Simulation summary

At the r2SCAN meta-GGA level, orthorhombic Ca$_3$Co$_2$O$_7$ in Cmc2$_1$ shows a density ρ of 4.49 g/cm^3, an energy relative to the most stable decomposition products of 45 meV per atom and an atomization energy per atom of 5.15 eV atom⁻¹.